- aqueous-phase oxidation of SiH(SiH3)2-GeH3 (a model cluster for SiGe) with H2O2 at the Si-Ge bond, 3 further explicit waters, etchant at 1 mol/L, multistep oxidation: r²SCAN-D4/SMD//B3LYP-D4 (remark: this method missed its lab check; the change with temperature is unreliable; ωB97M-V's barriers for Ge and SiGe are far above those from measured etch rates) log10 k (Eyring, per bond, k in s⁻¹, 80 °C, 1 M etchant) -2.9
- hydrolytic Si–N scission mediated by aqueous H3PO4 in a Si(OH)3-N(SiH3)2 cluster representing silicon nitride, 3 further explicit waters, etchant at 1 mol/L, associative path: ωB97M-V/C-PCM//B3LYP-D4 (remark: this method missed its lab check; the change with temperature is unreliable; ωB97M-V's Si-N barriers are far below those from measured etch rates) log10 k (Eyring, per bond, k in s⁻¹, 80 °C, 1 M etchant) 0.0, log10 k (Eyring, per bond, k in s⁻¹, 160 °C, 1 M etchant) 0.3
- the aqueous cleavage of the Ge-O bond of GeH2(SiH3)-OH (a cluster model of SiGe) by HF with H3O⁺, 3 further explicit waters, etchant at 1 mol/L, its parts already together, associative path: ωB97M-V/C-PCM//B3LYP-D4 (remark: this method missed its lab check; the change with temperature is unreliable; rough, as its top isn't a saddle) log10 of the per-bond transition state theory rate in s⁻¹ at 80 °C with 1 M preformed etchant complex 7.4
- hydrolytic Si–F bond cleavage by aqueous acid (H3O⁺) in the SiH(SiH3)2–F cluster model of halogen-etched Si, 3 further explicit waters, etchant at 1 mol/L, associative path: PBE0-D3(BJ)/SMD//B3LYP-D4 (remark: this method missed its lab check; the change with temperature is unreliable; probably too high, as the hydronium must stay beside the bond) log10 k (Eyring, per bond, k in s⁻¹, 80 °C, 1 M etchant) -1.7, log10 k (Eyring, per bond, k in s⁻¹, 160 °C, 1 M etchant) -0.8
- F⁻ attack in aqueous solution that breaks the Si–Si bond of SiF2-Si on a (100)-type edge of a ten-atom silicon cage passivated with hydrogen, 3 further explicit waters, etchant at 1 mol/L, associative path: PBE0-D3(BJ)/SMD//B3LYP-D4 (remark: this method missed its lab check; the change with temperature is unreliable) log10 k (Eyring, per bond, k in s⁻¹, 80 °C, 1 M etchant) 3.5
- the aqueous cleavage of the Zn-O bond of Zn(OH)(H2O)2-OSn(OH)3 (a cluster model of an oxide of In, Ga, Zn or Sn, such as IGZO or ITO) by water, 3 further explicit waters, in pure water, hydrolysis: PBE0-D3(BJ)/SMD//B3LYP-D4 (remark: this method missed its lab check; the change with temperature is unreliable; the metal has fewer neighbors than in many solids, so may react far more easily than its film; the metal may hold too few waters; ωB97M-V's barriers on metals are below measured ones; forms with a further bridge, which can be much lower, were left out) base-10 logarithm of the per-bond Eyring rate (s⁻¹) in neat water at 80 °C 8.4, base-10 logarithm of the per-bond Eyring rate (s⁻¹) in neat water at 160 °C 9.1
- the aqueous cleavage of the Si-H bond of Si(OH)-H on an edge of a ten-atom cage cut from silicon and capped with H, as on a (100) face (a cluster model of silicon) by OH⁻, 3 further explicit waters, etchant at 1 mol/L, associative path: ωB97M-V/C-PCM//B3LYP-D4 (remark: this method missed its lab check; the change with temperature is unreliable) log10 k (Eyring, per bond, k in s⁻¹, 80 °C, 1 M etchant) 3.8
- HCl-induced Al–O bond scission in Al(OH)2(H2O)-OSi(OH)3 (a cluster representing aluminum silicate) in water, 3 further explicit waters, etchant at 1 mol/L, its parts already together, a path on which the metal first binds the new group: DLPNO-CCSD(T)/CBS//B3LYP-D4 plus ωB97M-V/SMD solvation (remark: this method missed its lab check; the change with temperature is unreliable; the metal has fewer neighbors than in many solids, so may react far more easily than its film; the metal may hold too few waters; ωB97M-V's barriers on metals are below measured ones; forms with a further bridge, which can be much lower, were left out) log10 of the per-bond transition state theory rate in s⁻¹ at 80 °C with 1 M preformed etchant complex 5.4
- Si–O bond cleavage in Si(OSiH3)2(OH)-OSiH3 (a cluster model of SiO2) by HF together with H3O⁺ in aqueous solution, 3 further explicit waters, etchant at 1 mol/L, its parts already together, associative path: PBE0-D3(BJ)/SMD//B3LYP-D4 (remark: this method missed its lab check; the change with temperature is unreliable) log10 of the per-bond transition state theory rate in s⁻¹ at 80 °C with 1 M preformed etchant complex 0.1
- breaking of the W-O bond in a cluster model of WO3, WO2(OH)-OWO2OH, on reaction with OH⁻ in the aqueous phase, 2 further explicit waters, etchant at 1 mol/L, hydrolysis: ωB97M-V/C-PCM//B3LYP-D4 (remark: this method missed its lab check; the change with temperature is unreliable; the metal has fewer neighbors than in many solids, so may react far more easily than its film; the metal may hold too few waters; ωB97M-V's barriers on metals are below measured ones; forms with a further bridge, which can be much lower, were left out) log10 k (Eyring, per bond, k in s⁻¹, 80 °C, 1 M etchant) 12.9
- water-mediated B–F bond cleavage in aqueous [B(OH)F2–F]⁻, 3 further explicit waters, in pure water, dissociative path: DLPNO-CCSD(T)/CBS//B3LYP-D4 plus ωB97M-V/SMD solvation (remark: this method missed its lab check; the change with temperature is unreliable; rough, as its top isn't a saddle) base-10 logarithm of the per-bond Eyring rate (s⁻¹) in neat water at 80 °C -2.2, base-10 logarithm of the per-bond Eyring rate (s⁻¹) in neat water at 160 °C -0.6
- aqueous cleavage of the As-O bond of As(OH)2-OAs(OH)2 (a cluster model of the native oxide of a III-V compound of As) by H2O2 (keeping its O-O bond), 3 further explicit waters, etchant at 1 mol/L, direct path with no adduct: ωB97M-V/C-PCM//B3LYP-D4 (remark: this method missed its lab check; the change with temperature is unreliable; a lower path may exist) log10 k (Eyring, per bond, k in s⁻¹, 80 °C, 1 M etchant) -1.3